Formula & Symmetry & Case & Method & Result \\
\hline
(10$\bar{1}$0)-oriented hexagonal Mg$_{3}$La$_{3}$Pt$_{2}$Pd surface & P$\bar{6}$2m, No. 189 & 13.2 Å film & DFT-PBEsol & near-Fermi-level density of states (DOS, window half-width ≈ 0.2 eV) 0.806 states/eV per atom \\
tetragonal YAu$_{2}$Ga$_{2}$ & I4/mmm, No. 139 & - & DFT-r2SCAN & near-Fermi-level density of states (DOS, window half-width ≈ 0.2 eV) 0.432 states/eV per atom \\
rhombohedral Ti$_{2}$RhC & R$\bar{3}$m, No. 166 & - & HSE12 & near-Fermi-level density of states (DOS, window half-width ≈ 0.2 eV) 0.425 states/eV per atom; ⟨v$_{F}$⟩ 4.892 10⁵ m/s \\
tetragonal TiTa$_{4}$Mn$_{5}$ & P4/mmm, No. 123 & - & DFT-HSE06 & near-Fermi-level density of states (DOS, window half-width ≈ 0.2 eV) 0.200 states/eV per atom \\